{"compound": "the aqueous equilibrium [NbO(OH)4(H2O)]⁻ + HF ⇌ [NbOF(OH)3(H2O)]⁻ + H2O", "method": "LC-ωPBE-D3(BJ)/SMD//B3LYP-D4 with no outer waters", "remark": "not checked against measurements, and ωB97M-V/SMD's mean absolute error on binding constants is 8.1 log units", "log K at 25 °C": 12.0}
{"compound": "formation of [Hf(H3SiO4)(OH)(H2O)5]²⁺ from [Hf(OH)2(H2O)6]²⁺ and H4SiO4 with release of 2 H2O in aqueous solution", "system": "ligand, in any protonation state: silicate", "method": "r2SCAN-D4/SMD//B3LYP-D4 with no outer waters", "remark": "not checked against measurements, and ωB97M-V/SMD's mean absolute error on binding constants is 8.1 log units", "log K at 25 °C": 4.3}
{"compound": "aqueous equilibrium [AsO2(OH)2]⁻ + C2H5NO2 + H2O ⇌ [As(C2H4NO2)(OH)5]⁻", "system": "ligand, in any protonation state: glycinate", "method": "PBE0-D3(BJ)/SMD//B3LYP-D4 with 12 explicit outer waters", "remark": "not checked against measurements, and ωB97M-V/SMD's mean absolute error on binding constants is 1.8 log units", "log K at 25 °C": -12.5}
{"compound": "[Ti(OH)4(H2O)2](aq) + CH3O3S⁻(aq) + H⁺(aq) ⇌ [Ti(CH3O3S)(OH)3(H2O)2](aq) + H2O", "system": "ligand, in any protonation state: methanesulfonate", "method": "PBE0-D3(BJ)/SMD//B3LYP-D4 with 12 explicit outer waters", "remark": "not checked against measurements, and ωB97M-V/SMD's mean absolute error on binding constants is 1.8 log units", "log K at 25 °C": 6.6}